| crystal | space group | case | method | surface formation energy [J/m^2] |
|---|---|---|---|---|
| 2H-YCuO2 | P63/mmc | (10-10) surface plane | DFT-r2SCAN | 0.87 |